Simulation summary

Crystal	Space group	System	Functional	Remark	Surface energy σ [J/m²]
orthorhombic YB2C (011) surface	Pbam, #55	-	r²SCAN	-	2.01
monoclinic BaBeSiO2F4 (001) surface	P21/m, #11	-	r²SCAN	-	0.04
hexagonal Zr2CO (10-12) surface	P63mc, #186	-	r²SCAN	-	2.15
triclinic Li11CuMo6O24 (01-1) surface	P1, #1	-	r²SCAN	-	0.43
B1 chromium(III) nitride (211) surface	-	-	r²SCAN+rVV10	may be polar	3.47
alpha-BaAl2Ge2 (001) surface	-	-	r²SCAN	-	0.77
CsScTe4	P4/nbm	(112) surface	r²SCAN+rVV10	may be polar	0.40
orthorhombic NaCo3O6 (001) surface	Cmcm, #63	-	r²SCAN	-	0.45